At the PBE level, NiPdS2 (nickel palladium sulfide) (space group No. 47) shows a net spin moment of 0.0 Bohr magnetons per atom.

According to PBE, Li5Ge2 (lithium germanide) (space group No. 71) has a net spin moment of 0.0 Bohr magnetons per atom.